First-principles data

* m-HfO2(001) on a-SiO2, Hf atom (bonded to 6 O at 2.05 to 2.30 Å; 2.1 Å from the defect's centre; 4.1 Å into the monoclinic HfO2 from the interface) at an O vacancy (charge 0; 5.9 Å into the monoclinic HfO2 from the interface) in a stack: PBEsol ΔSCF on HSE06 geometries (remark: atoms' shifts narrowly missed their lab check; one small model of the interface; the frozen core made Hf's shifts 21% too large in test molecules) core-level Hf 4f binding-energy shift (relative to the mean line inside the monoclinic HfO2 without the defect) -0.63 eV, initial-state part of the Hf 4f shift (relative to the mean line inside the monoclinic HfO2 without the defect) -0.27 eV, final-state (screening) part of the Hf 4f shift (relative to the mean line inside the monoclinic HfO2 without the defect) -0.36 eV